First-principles data

Rb2HgSe (space group Fm-3m) by r2SCAN+rVV10 -> net magnetization 0.00 Bohr magnetons per atom
MoBe3 (space group P63/mmc) by DFT (r2SCAN) -> net magnetization 0.00 Bohr magnetons per atom